Computed values

compound & space group & theory & result \\
\hline
triclinic Bi$_2$Nd$_3$Na$_5$O$_{10}$ & P$\bar{1}$, triclinic & r2SCAN+rVV10 & α$_V$/3 at 300 K (r2SCAN, full QHA) 8.6 ×10⁻⁶ K⁻¹; absolute ratio of negative- to positive-Grüneisen mode contributions to thermal expansion at 300 K, calculated with r²SCAN 9 % \\
HfTiWAu & P4/nmm & DFT-r2SCAN & α$_V$/3 at 300 K (r2SCAN, full QHA) 9.0 ×10⁻⁶ K⁻¹; absolute ratio of negative- to positive-Grüneisen mode contributions to thermal expansion at 300 K, calculated with r²SCAN 0.00 %; minimum principal CTE α$_{min}$ at 300 K (r2SCAN) 5.0 ×10⁻⁶ K⁻¹; maximum coefficient of linear thermal expansion in any direction at 300 K (r2SCAN) 15.7 ×10⁻⁶ K⁻¹ \\
Rh4As3 & Pnma & DFT-r2SCAN & α$_V$/3 at 300 K (r2SCAN, full QHA) 10.1 ×10⁻⁶ K⁻¹; absolute ratio of negative- to positive-Grüneisen mode contributions to thermal expansion at 300 K, calculated with r²SCAN 0.00 % \\